Computed values

silicon(IV) oxide (SiO2), thin film exposing the (10-11) face, thickness ≈ 14 Å, Se substituted for the outermost O
functional: hybrid DFT (HSE06)
theoretical direct band gap: 2.523 eV